Simulation summary

Formula  Space group  Method  Result
ScCoB4  Pbam  r2SCAN  principal component of the electric field gradient at the scandium site -0.62 ×10²¹ V/m²; Sc quadrupolar asymmetry parameter ηQ 0.63; Sc quadrupolar coupling constant CQ (absolute value) 3.30 MHz; position of the highest-frequency peak in the scandium NQR spectrum 0.677 MHz; principal component of the electric field gradient at the cobalt site 3.97 ×10²¹ V/m²; Co quadrupolar asymmetry parameter ηQ 0.55
NiMn2SnO6  P1  r2SCAN+U  principal component of the electric field gradient at the nickel site -2.14 ×10²¹ V/m²; Ni quadrupolar asymmetry parameter ηQ 0.59; Ni quadrupolar coupling constant CQ (absolute value) 8.40 MHz; position of the highest-frequency peak in the nickel NQR spectrum 4.44 MHz; principal component of the electric field gradient at the tin site 4.42 ×10²¹ V/m²; Sn quadrupolar asymmetry parameter ηQ 0.84
Ta4RuC2  Cmcm  r2SCAN  principal component of the electric field gradient at the ruthenium site 8.57 ×10²¹ V/m²; Ru quadrupolar asymmetry parameter ηQ 0.84; Ru quadrupolar coupling constant CQ (absolute value) 95.3 MHz; position of the highest-frequency peak in the ruthenium NQR spectrum 25.9 MHz; principal component of the electric field gradient at the carbon site -0.31 ×10²¹ V/m²; C quadrupolar asymmetry parameter ηQ 0.32
Ba2NpS6  P42/nmc  r2SCAN+rVV10  principal component of the electric field gradient at the barium site 6.60 ×10²¹ V/m²; Ba quadrupolar asymmetry parameter ηQ 0.37; Ba quadrupolar coupling constant CQ (absolute value) 37.7 MHz; position of the highest-frequency peak in the barium NQR spectrum 19.3 MHz
Y2Fe2RhIr2B4  Fmmm  r2SCAN  principal component of the electric field gradient at the boron site 1.00 ×10²¹ V/m²; B quadrupolar asymmetry parameter ηQ 0.58; B quadrupolar coupling constant CQ (absolute value) 0.978 MHz; position of the highest-frequency peak in the boron NQR spectrum 0.516 MHz
CoSc2SnO6  R3  r2SCAN+U  principal component of the electric field gradient at the cobalt site 8.85 ×10²¹ V/m²; Co quadrupolar asymmetry parameter ηQ 0.00; Co quadrupolar coupling constant CQ (absolute value) 89.8 MHz; position of the highest-frequency peak in the cobalt NQR spectrum 19.3 MHz; principal component of the electric field gradient at the tin site 2.73 ×10²¹ V/m²; Sn quadrupolar asymmetry parameter ηQ 0.00
MnAl2Se2S2  C2  r2SCAN  principal component of the electric field gradient at the manganese site -2.26 ×10²¹ V/m²; Mn quadrupolar asymmetry parameter ηQ 0.77; Mn quadrupolar coupling constant CQ (absolute value) 18.1 MHz; position of the highest-frequency peak in the manganese NQR spectrum 4.96 MHz; principal component of the electric field gradient at the selenium site -13.5 ×10²¹ V/m²; Se quadrupolar asymmetry parameter ηQ 0.69
ZrTi4N2  R-3m  r2SCAN  principal component of the electric field gradient at the zirconium site -13.0 ×10²¹ V/m²; Zr quadrupolar asymmetry parameter ηQ 0.00; Zr quadrupolar coupling constant CQ (absolute value) 55.5 MHz; position of the highest-frequency peak in the zirconium NQR spectrum 16.7 MHz; principal component of the electric field gradient at the nitrogen site 0.10 ×10²¹ V/m²; N quadrupolar asymmetry parameter ηQ 0.00
L10 CoNi  -  r2SCAN  principal component of the electric field gradient at the cobalt site -3.32 ×10²¹ V/m²; Co quadrupolar asymmetry parameter ηQ 0.00; Co quadrupolar coupling constant CQ (absolute value) 33.8 MHz; position of the highest-frequency peak in the cobalt NQR spectrum 7.23 MHz; principal component of the electric field gradient at the nickel site -0.88 ×10²¹ V/m²; Ni quadrupolar asymmetry parameter ηQ 0.00
C18H18Bi2Br6S4  P-1  r2SCAN+rVV10  principal component of the electric field gradient at the bismuth site -12.0 ×10²¹ V/m²; Bi quadrupolar asymmetry parameter ηQ 0.14; Bi quadrupolar coupling constant CQ (absolute value) 122 MHz; position of the highest-frequency peak in the bismuth NQR spectrum 20.3 MHz
TiIn2  P4/mmm  r2SCAN  principal component of the electric field gradient at the titanium site -0.09 ×10²¹ V/m²; Ti quadrupolar asymmetry parameter ηQ 0.00; Ti quadrupolar coupling constant CQ (absolute value) 0.528 MHz; position of the highest-frequency peak in the titanium NQR spectrum 0.113 MHz; principal component of the electric field gradient at the indium site -9.91 ×10²¹ V/m²; In quadrupolar asymmetry parameter ηQ 0.00
ZrPd9In2  P4/mmm  r2SCAN  principal component of the electric field gradient at the zirconium site 0.06 ×10²¹ V/m²; Zr quadrupolar asymmetry parameter ηQ 0.00; Zr quadrupolar coupling constant CQ (absolute value) 0.274 MHz; position of the highest-frequency peak in the zirconium NQR spectrum 0.082 MHz; principal component of the electric field gradient at the indium site 0.66 ×10²¹ V/m²; In quadrupolar asymmetry parameter ηQ 0.00
InSe (indium(II) selenide)  C2/m  r2SCAN+rVV10  principal component of the electric field gradient at the indium site -14.8 ×10²¹ V/m²; In quadrupolar asymmetry parameter ηQ 0.59; In quadrupolar coupling constant CQ (absolute value) 277 MHz; position of the highest-frequency peak in the indium NQR spectrum 44.8 MHz; principal component of the electric field gradient at the selenium site -6.94 ×10²¹ V/m²; Se quadrupolar asymmetry parameter ηQ 0.09
TiMoFe4  F-43m  r2SCAN  principal component of the electric field gradient at the titanium site 0.00 ×10²¹ V/m²; principal component of the electric field gradient at the molybdenum site 0.00 ×10²¹ V/m²; principal component of the electric field gradient at the iron site -4.82 ×10²¹ V/m²; Fe quadrupolar asymmetry parameter ηQ 0.00
Cs2HgI2Br2  P21/m  r2SCAN+rVV10  principal component of the electric field gradient at the bromine site 23.5 ×10²¹ V/m²; Br quadrupolar asymmetry parameter ηQ 0.08; Br quadrupolar coupling constant CQ (absolute value) 175 MHz; position of the highest-frequency peak in the bromine NQR spectrum 87.8 MHz
Rb2Pa(BO3)2  R-3m  r2SCAN  principal component of the electric field gradient at the rubidium site 3.96 ×10²¹ V/m²; Rb quadrupolar asymmetry parameter ηQ 0.00; Rb quadrupolar coupling constant CQ (absolute value) 12.8 MHz; position of the highest-frequency peak in the rubidium NQR spectrum 6.38 MHz; principal component of the electric field gradient at the boron site 2.65 ×10²¹ V/m²; B quadrupolar asymmetry parameter ηQ 0.00
CaFeSbO5  C2/c  r2SCAN+U  principal component of the electric field gradient at the antimony site -3.92 ×10²¹ V/m²; Sb quadrupolar asymmetry parameter ηQ 0.44; Sb quadrupolar coupling constant CQ (absolute value) 51.5 MHz; position of the highest-frequency peak in the antimony NQR spectrum 14.9 MHz
Ce2AlVO6  P21/c  r2SCAN+U  principal component of the electric field gradient at the aluminum site -0.96 ×10²¹ V/m²; Al quadrupolar asymmetry parameter ηQ 0.68; Al quadrupolar coupling constant CQ (absolute value) 3.42 MHz; position of the highest-frequency peak in the aluminum NQR spectrum 0.953 MHz; principal component of the electric field gradient at the vanadium site -8.38 ×10²¹ V/m²; V quadrupolar asymmetry parameter ηQ 0.07
GdFeSb3  Pbcm  r2SCAN  principal component of the electric field gradient at the iron site -3.87 ×10²¹ V/m²; Fe quadrupolar asymmetry parameter ηQ 0.43
Rb3CuHg2Cl9  C2/m  r2SCAN+U+rVV10  principal component of the electric field gradient at the copper site -14.1 ×10²¹ V/m²; Cu quadrupolar asymmetry parameter ηQ 0.00; Cu quadrupolar coupling constant CQ (absolute value) 75.1 MHz; position of the highest-frequency peak in the copper NQR spectrum 37.6 MHz
Rb2AgIrCl6  Fm-3m  r2SCAN+rVV10  principal component of the electric field gradient at the rubidium site 0.00 ×10²¹ V/m²; principal component of the electric field gradient at the silver site 0.00 ×10²¹ V/m²; principal component of the electric field gradient at the iridium site 0.00 ×10²¹ V/m²; principal component of the electric field gradient at the chlorine site 21.8 ×10²¹ V/m²; Cl quadrupolar asymmetry parameter ηQ 0.00; Cl quadrupolar coupling constant CQ (absolute value) 43.1 MHz
V6Zn2C  P-62m  r2SCAN  principal component of the electric field gradient at the zinc site 5.38 ×10²¹ V/m²; Zn quadrupolar asymmetry parameter ηQ 0.00; Zn quadrupolar coupling constant CQ (absolute value) 15.9 MHz; position of the highest-frequency peak in the zinc NQR spectrum 4.77 MHz; principal component of the electric field gradient at the carbon site -0.45 ×10²¹ V/m²; C quadrupolar asymmetry parameter ηQ 0.00
Cu5AlSi2  Pbam  r2SCAN  principal component of the electric field gradient at the aluminum site -0.88 ×10²¹ V/m²; Al quadrupolar asymmetry parameter ηQ 0.13; Al quadrupolar coupling constant CQ (absolute value) 3.11 MHz; position of the highest-frequency peak in the aluminum NQR spectrum 0.930 MHz; principal component of the electric field gradient at the silicon site 0.60 ×10²¹ V/m²; Si quadrupolar asymmetry parameter ηQ 0.32
CsAgMnCl4  P21/m  r2SCAN+U+rVV10  principal component of the electric field gradient at the manganese site 2.81 ×10²¹ V/m²; Mn quadrupolar asymmetry parameter ηQ 0.60; Mn quadrupolar coupling constant CQ (absolute value) 22.4 MHz; position of the highest-frequency peak in the manganese NQR spectrum 6.34 MHz
Y3RuGe3  C2/m  r2SCAN  principal component of the electric field gradient at the ruthenium site -4.20 ×10²¹ V/m²; Ru quadrupolar asymmetry parameter ηQ 0.70; Ru quadrupolar coupling constant CQ (absolute value) 46.7 MHz; position of the highest-frequency peak in the ruthenium NQR spectrum 13.0 MHz
CsAgPb2Cl6  P1  r2SCAN+rVV10  principal component of the electric field gradient at the cesium site -4.76 ×10²¹ V/m²; Cs quadrupolar asymmetry parameter ηQ 0.87; Cs quadrupolar coupling constant CQ (absolute value) 0.395 MHz; position of the highest-frequency peak in the cesium NQR spectrum 0.078 MHz; principal component of the electric field gradient at the silver site -4.32 ×10²¹ V/m²; Ag quadrupolar asymmetry parameter ηQ 0.74
LiTl3Np2Te6  C2/m  r2SCAN+rVV10  principal component of the electric field gradient at the lithium site -0.014 ×10²¹ V/m²; Li quadrupolar asymmetry parameter ηQ 0.10; Li quadrupolar coupling constant CQ (absolute value) 0.013 MHz; position of the highest-frequency peak in the lithium NQR spectrum 0.007 MHz
Mg2Ga4Al  I4/mmm  r2SCAN  principal component of the electric field gradient at the magnesium site -0.15 ×10²¹ V/m²; Mg quadrupolar asymmetry parameter ηQ 0.36; Mg quadrupolar coupling constant CQ (absolute value) 0.738 MHz; position of the highest-frequency peak in the magnesium NQR spectrum 0.216 MHz; principal component of the electric field gradient at the gallium site 3.49 ×10²¹ V/m²; Ga quadrupolar asymmetry parameter ηQ 0.72
Ga3AsTe3  Cm  r2SCAN+rVV10  principal component of the electric field gradient at the arsenic site 2.18 ×10²¹ V/m²; As quadrupolar asymmetry parameter ηQ 0.55; As quadrupolar coupling constant CQ (absolute value) 16.4 MHz; position of the highest-frequency peak in the arsenic NQR spectrum 8.60 MHz
Tb4Rh7Sb6  Im-3m  r2SCAN  principal component of the electric field gradient at the antimony site 9.86 ×10²¹ V/m²; Sb quadrupolar asymmetry parameter ηQ 0.00; Sb quadrupolar coupling constant CQ (absolute value) 129 MHz; position of the highest-frequency peak in the antimony NQR spectrum 38.8 MHz
Tl2MnBr5  Cm  r2SCAN+U+rVV10  principal component of the electric field gradient at the manganese site -1.08 ×10²¹ V/m²; Mn quadrupolar asymmetry parameter ηQ 0.02; Mn quadrupolar coupling constant CQ (absolute value) 8.59 MHz; position of the highest-frequency peak in the manganese NQR spectrum 2.58 MHz
BaRh3Ga2  P6/mmm  r2SCAN  principal component of the electric field gradient at the barium site 13.6 ×10²¹ V/m²; Ba quadrupolar asymmetry parameter ηQ 0.00; Ba quadrupolar coupling constant CQ (absolute value) 77.3 MHz; position of the highest-frequency peak in the barium NQR spectrum 38.7 MHz; principal component of the electric field gradient at the rhodium site -6.72 ×10²¹ V/m²; Rh quadrupolar asymmetry parameter ηQ 0.71